[ωB97M-V/SMD//B3LYP-D4] second transition state in the aqueous oxidation of the Ge-Si bond of GeH(SiH3)(OH)-SiH3 (a cluster model of SiGe) by H2O2, 3 further explicit waters, etchant at 1 mol/L, multistep oxidation; at this point: Ge-Si breaks: Wiberg bond index of the Ge–Si bond to the leaving group = 0.57, intrinsic atomic orbital (IAO) charge on the Ge center = 0.24 e, IAO-derived partial atomic charge on the Si being displaced = 0.77 e
[r2SCAN+rVV10] ZrO2(-111) (monoclinic, hydroxylated, bridging OH at 4.5 nm⁻²), F atom (in C5HF6O2; bonded to C; one of 6 alike) of reacted hexafluoroacetylacetone (enol) (split into C5HF6O2 (on Zr) and H (on O)), adsorption density 0.75 nm⁻² (remark: other products may be lower): F-C bond distance = 1.34 angstrom, vertical distance above the highest heavy atom of the adsorbate-free surface = 1.7 angstrom
[optB88-vdW//r2SCAN+rVV10] W (110), bare, reaction MoCl5 → MoCl4* + Cl* at a full inhibitor layer of acetic acid (bound by AcOH → C2H3O2* + ½ H2; 7.4 per nm²), 1.48 nm² supercell (remark: not checked against measurements; from a constrained structure, not a true saddle; the inhibitors move aside, over an unknown barrier): TS energy relative to separated reactants = 2.60 eV, ΔETS = ETS(with inhibitor) − ETS(without inhibitor), best site on each surface = 8.60 eV
[r²SCAN] Σ9 (221)[1-10] symmetric tilt grain boundary in bcc Fe (remark: not checked against measurements; r2SCAN probably overstates its magnetism): separation work = 3.92 J/m²
[HSE06] monoclinic HfO2, Si–H complex (Si_Hf–H_i), charge 0, spin 1/2, about C1 symmetry, nucleus: O with 1 Si at 1.64 Å and 2 Hf at 2.11 to 2.21 Å, 1.64 Å from the atom with the most spin (remark: this charge is never the stable one): isotropic hyperfine interaction with the oxygen-17 nucleus = -44.2 MHz, electron–nuclear dipolar coupling constant T for ¹⁷O (A∥ = A_iso + 2T) = -8.55 MHz, e²qQ/h for ¹⁷O = -3.21 MHz, EFG asymmetry parameter η = 0.65, local spin population from Voronoi analysis = 0.049 electrons, site-projected net spin of s character (PAW sphere) = 0.005 electrons
[optB86b-vdW on r2SCAN geometries] AlNi (#221), Ni vacancy (V_Ni) diffusion, self-diffusion, X-rich limits taken at the pure elements or where vacancies form spontaneously, without other compounds of the system (remark: the same calculation in r2SCAN missed its lab check; an upper bound; diffusion in real samples may be far faster): Q with thermal equilibrium vacancies (Ni-rich limit) = 3.58 eV, Q with thermal equilibrium vacancies (Al-rich limit) = 2.52 eV
[LAK on r2SCAN geometries] amorphous In-Ga-Zn oxide (In:Ga:Zn = 4:2:3), Ga atom (bonded to 5 O; 3.75 Å from the defect) at an O vacancy holding one H (charge -1; as H on metal; the missing O was bonded to 3 In and 1 Zn; nearest metals In at 1.9 Å, In at 2.2 Å, In at 2.2 Å, In at 2.4 Å and Zn at 2.9 Å) (remark: such values missed their lab check; a learned potential made the glass; it may ionize in a larger cell; metals trap two of the electrons, and in HSE06 such forms are almost never as stable as charge +1): NQCC C_Q for Ga-71 = 22.3 MHz
[r²SCAN] amorphous multicomponent oxide with In, Ga and Zn cations in a mole ratio of 5:1:3, O atom (bonded to 4 In; 2.87 Å from the defect) at interstitial H (charge -1; as H on metal; nearest metals Zn at 1.6 Å, Zn at 1.7 Å, Zn at 2.9 Å, In at 2.9 Å and Ga at 3.0 Å) (remark: not checked against measurements; a learned potential made the glass; usually not the lowest form at this charge; without the cell's charged background, about 0.2 eV higher per unit of positive charge; with the core hole its sign may differ): O 1s binding energy shift without final-state effects, relative to the O average in the defect-free film = 0.18 eV, initial-state chemical shift of the O 1s XPS binding energy from the same atom's defect-free value = 0.20 eV